When HfZr2VN4 [I4/mmm] is calculated with HSE (remark: not the ground state), the density of states within about 0.2 eV of the Fermi level is 0.239 states/eV per atom, the spin polarisation near the Fermi level is 10.18 % and the largest spin moment on one atom is 2.089 μB.